## Ni₂MgB₂ (I4/mmm)
PBEsol results
elastic stiffness constant C33: 332.1 GPa
elastic stiffness constant C44: 97.27 GPa
Drude plasma energy ħω_p averaged over directions: 5.410 eV
in-plane Drude plasma frequency: 5.191 eV
Drude plasma energy ħω_p along the c axis: 5.825 eV
orientation-averaged ρλ product: 7.802 10⁻¹⁶ Ω m²

## Ru₆HfTa (P4/mmm)
PBEsol results
elastic stiffness constant C33: 373.7 GPa
elastic stiffness constant C44: 151.1 GPa
ν_VRH: 0.319
polycrystalline longitudinal elastic wave velocity vl: 5.593 km s⁻¹
polycrystalline transverse sound velocity: 2.882 km s⁻¹
Debye temperature from elastic constants: 393.2 K

## Sn₂Cu₂Zr (I4/mmm)
PBEsol results
elastic stiffness constant C33: 137.5 GPa
elastic stiffness constant C44: 6.77 GPa
ν_VRH: 0.443

## Pb5S2Se3 (R-3m)
HSE06 results
elastic stiffness constant C33: 79.73 GPa
elastic stiffness constant C44: 44.97 GPa
ν_VRH: 0.257
polycrystalline longitudinal elastic wave velocity vl: 3.466 km s⁻¹
polycrystalline transverse sound velocity: 1.982 km s⁻¹
Debye temperature from elastic constants: 215.3 K

## K₂Cs₂OAt₂ (I4/mmm)
HSE06 results
elastic stiffness constant C33: 15.76 GPa
elastic stiffness constant C44: 1.73 GPa
ν_VRH: 0.301

## La₃O₄Br (P4/mmm)
PBEsol results
elastic stiffness constant C33: 68.13 GPa
elastic stiffness constant C44: 2.57 GPa
ν_VRH: 0.351

## ZrPt5Sb (P4/mmm)
PBEsol results
elastic stiffness constant C33: 274.1 GPa
elastic stiffness constant C44: 41.10 GPa
ν_VRH: 0.370
polycrystalline longitudinal elastic wave velocity vl: 4.109 km s⁻¹
polycrystalline transverse sound velocity: 1.866 km s⁻¹
Debye temperature from elastic constants: 241.7 K

## K3RbBeSb2 (R3m)
PBEsol results
elastic stiffness constant C33: 36.67 GPa
elastic stiffness constant C44: 3.31 GPa
ν_VRH: 0.310
polycrystalline longitudinal elastic wave velocity vl: 2.852 km s⁻¹
polycrystalline transverse sound velocity: 1.497 km s⁻¹
Debye temperature from elastic constants: 145.4 K

## NaIBr₆ (R3̄)
PBEsol results
elastic stiffness constant C33: 22.37 GPa
elastic stiffness constant C44: 4.46 GPa
ν_VRH: 0.321
polycrystalline longitudinal elastic wave velocity vl: 2.183 km s⁻¹
polycrystalline transverse sound velocity: 1.121 km s⁻¹
Debye temperature from elastic constants: 117.7 K

## RuTi₄ (R3̄m)
HISS results
elastic stiffness constant C33: 371.5 GPa
elastic stiffness constant C44: 82.05 GPa
ν_VRH: 0.265
polycrystalline longitudinal elastic wave velocity vl: 6.901 km s⁻¹
polycrystalline transverse sound velocity: 3.901 km s⁻¹
Debye temperature from elastic constants: 515.0 K

## CoZrGe (P4/nmm)
HSE06 results
elastic stiffness constant C33: 316.1 GPa
elastic stiffness constant C44: 92.73 GPa
ν_VRH: 0.260
polycrystalline longitudinal elastic wave velocity vl: 6.094 km s⁻¹
polycrystalline transverse sound velocity: 3.471 km s⁻¹
Debye temperature from elastic constants: 461.3 K

## CdLiSeCl (R3m)
PBEsol results
elastic stiffness constant C33: 39.67 GPa
elastic stiffness constant C44: 7.91 GPa
ν_VRH: 0.350
polycrystalline longitudinal elastic wave velocity vl: 3.422 km s⁻¹
polycrystalline transverse sound velocity: 1.643 km s⁻¹
Debye temperature from elastic constants: 186.9 K

## Al₂Co₂Ge (P3̄m1)
HSE06 results
elastic stiffness constant C33: 314.0 GPa
elastic stiffness constant C44: 106.3 GPa
ν_VRH: 0.255
polycrystalline longitudinal elastic wave velocity vl: 6.984 km s⁻¹
polycrystalline transverse sound velocity: 4.005 km s⁻¹
Debye temperature from elastic constants: 562.8 K

## VNb₃P₄ (P3m1)
r2SCAN results
elastic stiffness constant C33: 264.7 GPa
elastic stiffness constant C44: 150.3 GPa
ν_VRH: 0.274
polycrystalline longitudinal elastic wave velocity vl: 7.060 km s⁻¹
polycrystalline transverse sound velocity: 3.937 km s⁻¹
Debye temperature from elastic constants: 522.3 K

## AlGaNAs (P4̄m2)
HSE06 results
elastic stiffness constant C33: 158.8 GPa
elastic stiffness constant C44: 81.16 GPa
ν_VRH: 0.269
empirical-model Hv: 9.494 GPa
polycrystalline longitudinal elastic wave velocity vl: 6.436 km s⁻¹
polycrystalline transverse sound velocity: 3.617 km s⁻¹

## ordered LiI₀.₅Br₀.₅ (I4̄2d)
PBEsol results
elastic stiffness constant C33: 22.86 GPa
elastic stiffness constant C44: 8.18 GPa
highest zone-center phonon frequency of the computed cell: 358.7 cm^-1
ν_VRH: 0.365
polycrystalline longitudinal elastic wave velocity vl: 2.795 km s⁻¹
polycrystalline transverse sound velocity: 1.290 km s⁻¹

## SnNiLa (P4/nmm)
PBEsol results
elastic stiffness constant C33: 90.85 GPa
elastic stiffness constant C44: 5.69 GPa
Drude plasma energy ħω_p averaged over directions: 4.164 eV
in-plane Drude plasma frequency: 4.447 eV
Drude plasma energy ħω_p along the c axis: 3.528 eV
orientation-averaged ρλ product: 14.26 10⁻¹⁶ Ω m²

## B₂PAs (I4̄2d)
r2SCAN results
elastic stiffness constant C33: 325.6 GPa
elastic stiffness constant C44: 178.0 GPa
ν_VRH: 0.127
empirical-model Hv: 23.47 GPa
polycrystalline longitudinal elastic wave velocity vl: 9.310 km s⁻¹
polycrystalline transverse sound velocity: 6.086 km s⁻¹

## InCu₂BSe₄ (I4̄)
PBEsol results
elastic stiffness constant C33: 108.5 GPa
elastic stiffness constant C44: 41.23 GPa
ν_VRH: 0.322
polycrystalline longitudinal elastic wave velocity vl: 4.524 km s⁻¹
polycrystalline transverse sound velocity: 2.318 km s⁻¹
Debye temperature from elastic constants: 284.2 K

## ordered CoSbTe₀.₂₅Se₀.₇₅ (R3)
PBEsol results
elastic stiffness constant C33: 207.2 GPa
elastic stiffness constant C44: 91.65 GPa
highest zone-center phonon frequency of the computed cell: 289.7 cm^-1
ν_VRH: 0.223
polycrystalline longitudinal elastic wave velocity vl: 5.234 km s⁻¹
polycrystalline transverse sound velocity: 3.126 km s⁻¹

## β-BeO
PBEsol results
elastic stiffness constant C33: 459.0 GPa
elastic stiffness constant C44: 128.7 GPa
ν_VRH: 0.240
polycrystalline longitudinal elastic wave velocity vl: 11.38 km s⁻¹
polycrystalline transverse sound velocity: 6.652 km s⁻¹
Debye temperature from elastic constants: 1140 K
experiment: BeO (P63mc): longitudinal speed of sound = 11.5 km/s (ceramic, Thermalox grade, sample density 2.84 g/cm3), transverse speed of sound = 7280 m/s, or 7.28 km/s (porosity 0.006), Debye temperature = 1173 K; BeO (hexagonal, P63mc): Poisson's ratio = 0.26 (ceramic, 99.5% pure)

## Pt2CuAl4 (P4/mmm)
PBEsol results
elastic stiffness constant C33: 192.7 GPa
elastic stiffness constant C44: 78.34 GPa
ν_VRH: 0.350
polycrystalline longitudinal elastic wave velocity vl: 5.048 km s⁻¹
polycrystalline transverse sound velocity: 2.423 km s⁻¹
Debye temperature from elastic constants: 328.1 K

## Ni₂PtPdGe₂ (P4mm)
PBEsol results
elastic stiffness constant C33: 335.1 GPa
elastic stiffness constant C44: 40.48 GPa
Drude plasma energy ħω_p averaged over directions: 3.354 eV
in-plane Drude plasma frequency: 3.510 eV
Drude plasma energy ħω_p along the c axis: 3.016 eV
orientation-averaged ρλ product: 27.03 10⁻¹⁶ Ω m²

## KNa₂PO₄ (I4̄2m)
PBEsol results
elastic stiffness constant C33: 48.31 GPa
elastic stiffness constant C44: 29.40 GPa
ν_VRH: 0.291
polycrystalline longitudinal elastic wave velocity vl: 5.457 km s⁻¹
polycrystalline transverse sound velocity: 2.961 km s⁻¹
Debye temperature from elastic constants: 408.9 K